Formula; Symmetry; Case; Theory; Calculated smallest direct gap [eV]; measured
BaSrTiHfO6; I-4; -; HSE; 4.132; -
SnSi7C8; P3m1; +2.25% shear strain between [11-20] and [0001]; GGA-PBE; 2.369; -
ordered AlP0.25Sb0.75; Pmm2, No. 25; +2% biaxial strain in the (001) plane, other dimensions held; GGA-PBEsol; 0.592; -
Ba2SnTiO6; P4/mmm, No. 123; +0.5% uniaxial strain along [100]; GGA-PBEsol; 2.056; -
alpha-bismuth triborate; -; -2.4% uniaxial strain along [001]; GW (G₀W₀@PBE); 6.354; -
cubic calcium titanate; -; -; BLYP; 2.335; CaTiO3 (orthorhombic perovskite, Pnma): smallest direct gap 3.5 eV (Gamma-Gamma, approximate)
ordered Ge0.25Si0.75; P-4m2, No. 115; -; HSE06@PBE; 1.195; -
Bi2SSeTe; R3m, No. 160; -; PBE0@PBE; 0.771; -
In2GaAlN4; P3m1, No. 156; +1.6% biaxial strain in the (0001) plane, other dimensions held; GLLB-SC; 1.268; -
SnGe2S2O4; P1; -; HSE06@PBE; 2.966; -
PbGeO2; Cm, No. 8; -; rev-vdW-DF2; 1.609; -
ordered CdS0.5Se0.5; P3m1, No. 156; -; GLLB-SC; 1.627; -
hexagonal GST; P-3m1, No. 164; -; HSE06@PBE; 0.625; optical gap 0.5 eV (hexagonal)
Ga2AlP3; Imm2, No. 44; -; HSE06@PBE; 2.695; -
ScYAl2O6; R32, No. 155; -; GGA-PBE; 4.060; -
rhombohedral potassium niobate; R3m, No. 160; -; MS2; 3.075; -